Calculated properties

Formula & Space group & System & Theory & Remark & Result & lab value \\
\hline
PdSn2 & Fm-3m & neutral O interstitial, 24-atom cell, Pd-rich & optB88-vdW & doubtful: it includes the strain energy of another functional's geometry & formation energy E$_f$ -0.8 eV & - \\
AlAs$_4$Ga$_2$In & No. 6 & Ge replacing Ga (site 2 of 2), 1 in 8 & DFT-r2SCAN & - & computed maximum gap around the Fermi energy 0.292 eV; computed E$_{LUMO}$ − E$_{HOMO}$ 0.000 eV & - \\
AsCZr$_3$ & No. 63 & P replacing As, 1 in 6 & DFT-r2SCAN & - & DOS near E$_F$ (about ±0.4 eV) 0.400 states/eV per atom & - \\
NNi$_6$Pd$_2$ & - & (111) thin film, about 8 Å thick (on the ordered crystal's own axes), with Cu for the outermost Ni & rVV10 & - & DOS near E$_F$ (about ±0.2 eV) 1.026 states/eV per atom; spin polarization near E$_F$ -21.39 %; largest atomic spin magnetic moment 0.221 μB & - \\
FePd$_5$Sb & No. 123 & - & mBEEF & - & DOS near E$_F$ (about ±0.4 eV) 0.391 states/eV per atom; largest atomic spin magnetic moment 3.607 μB & - \\
Mo$_2$NbSe$_6$ & - & neutral Nb-on-Mo antisite defect (site 2 of 2) in a sheet, 27-atom cell & BEEF-vdW & doubtful & work function 5.7 eV & - \\
gamma-TeO2 & P212121 & Se substituting for O (next to 1 Te), 1 in 16 & r2SCAN0 & - & computed maximum gap around the Fermi energy 4.472 eV; computed E$_{LUMO}$ − E$_{HOMO}$ 4.472 eV & undoped TeO2 (P41212): optical gap 3.5 eV \\
F$_6$FeY(001) surface & No. 225 & 12.3 Å film & DFT-HSE06 & - & computed energy band gap 4.1 eV & - \\
Mo$_3$Nb$_2$Ta & No. 123 & Ti replacing Nb, 1 in 8 & r2SCAN+SOC & doubtful: it includes the strain energy of another functional's geometry & substitution energy E$_{sub}$ 0.2 eV & - \\
AlCuTi$_2$(001) surface & No. 11 & 7.5 Å film & EAM (force field) & - & surface energy per unit area 1.6 J/m² & - \\
AlNaSe$_2$(100) surface & No. 140 & 7.5 Å film & DFT-HSE06 & - & mean nearest-neighbor separation 2.569 Å; film thickness measured between the outermost atomic centers 6.548 Å; min. internuclear distance 2.398 Å & - \\
CsLa$_2$O$_4$Rb(11$\bar{2}$0) surface & No. 187 & 7.4 Å film & DFT-HSE06 & - & surface energy per unit area 0.6 J/m² & - \\
WAl4 & Cm & Pb substituting for Al (site 4 of 7), 1 in 24 & DFT-HSE06 & - & DOS near E$_F$ (about ±0.4 eV) 0.186 states/eV per atom & - \\
Y2PdAg & P4/mmm & - & HISS & - & computed energy band gap 0.0 eV & - \\
F$_3$OV & No. 14 & free-standing 2D crystal, 1 layer & DFT (LDA) & - & computed minimum direct energy gap 3.351 eV & - \\
Ba3ScTa2O9 & P-3m1 & neutral Ba-on-Ta antisite, 30-atom cell, from the pure elements & DFT-r2SCAN & - & formation energy E$_f$ 5.6 eV & - \\